- GaAl₃N₂P₂(11-20) surface (space group #156), 8.7 Å slab: GAM ionization potential (IP) 5.1 eV
- zinc selenide (ZnSe) (space group #136), (100)-oriented surface, 10.3 Å slab: r²SCAN ionization potential (IP) 6.0 eV; vs expt.: ZnSe (F-43m): ionisation energy 6.7 eV (approximate)
- LuAgTe2 (space group P-421m), (100) surface, 3.4 Å film: r²SCAN+SOC ionization potential (IP) 5.1 eV
- GaAlSe₃ (space group #12), 2D sheet, number of layers: 2: r²SCAN+D4 ionization potential (IP) 6.3 eV
- AlCl3, Pb substituting for Al in a sheet, 1 in 8: GGA-PBEsol ionization potential (IP) 6.7 eV
- KGeF₂Cl(010) surface (space group #11), 8.8 Å slab: GGA-PBEsol ionization potential (IP) 5.9 eV
- rock salt lead polonide(001) surface, 13.1 Å slab: TASK ionization potential (IP) 4.5 eV
- Ba3MgGe2 (space group Ibam), (010) surface, 23.0 Å film: HSE ionization potential (IP) 2.1 eV
- Y2Cu2O5 (space group C2/m), (010) surface, 7.8 Å film: MS-B86bl ionization potential (IP) 4.0 eV
- Sr4Bi2O (space group I4mm), (100) surface, 9.9 Å film: GGA-PBEsol ionization potential (IP) 2.7 eV
- KVCl₆(110) surface (space group #216), 6.8 Å slab: HSE ionization potential (IP) 8.0 eV
- scandium oxychloride (ScOCl) (space group #59), 2D sheet, number of layers: 2: HSE06+D3 ionization potential (IP) 9.3 eV